Within r2SCAN+rVV10, Ba3CaSe4 in P4/mmm, No. 123 is found to have a computed Eg of 2.22 eV.
Mg5Ag3 in I4/mmm, No. 139 was studied in r2SCAN meta-GGA (remark: metallic, and in good metals electrons carry most of the heat), where its bulk-to-shear modulus ratio equals 2.00, its compressional wave velocity equals 4.51 km s⁻¹, its shear-wave speed cs equals 2.47 km s⁻¹, its mean sound speed equals 2.75 km s⁻¹, its Debye temperature (ΘD) equals 308 K and its minimum lattice thermal conductivity equals 0.74 W/(m K).